Computed values

- In2GaSbAs2 (space group Imm2): evGW0@r2SCAN calculated E$_{g}$ (direct) 0.544 eV
- LuInW2O8 (space group P-3m1), on the lattice of ScInW2O8: DFT-HSE06 calculated E$_{g}$ (direct) 5.056 eV
- SrCaMgS$_{3}$ (space group C2/c, no. 15), on the lattice of SrCaMgSe3: GW (G0W0 from r2SCAN) calculated E$_{g}$ (direct) 4.061 eV
- CaHgC$_{4}$N$_{4}$S$_{4}$ (space group I-4, no. 82): DFT-HSE06 calculated E$_{g}$ (direct) 3.504 eV
- HfTi2SiO8 (space group Imm2), on the lattice of HfTi2GeO8: DSH calculated E$_{g}$ (direct) 4.125 eV
- Na2HfCl4Br2 (space group I4/m): GW (G0W0 from PBE) calculated E$_{g}$ (direct) 6.288 eV
- MgCd3STe3 (space group R3m): B3LYP calculated E$_{g}$ (direct) 1.659 eV
- SiC (space group P3m1): AM05 calculated E$_{g}$ (direct) 2.747 eV [experiment: SiC (cubic, F-43m): smallest direct gap 6.0 eV (300 K)]